compound; case; theory; remark; Hirshfeld moment of Au [μB]; net spin moment [μB]
one Au atom on free-standing pristine monolayer 1T-HfS2; at the transition state for passing through; r2SCAN+rVV10; the spin state depends on the k-mesh; 0.01; 1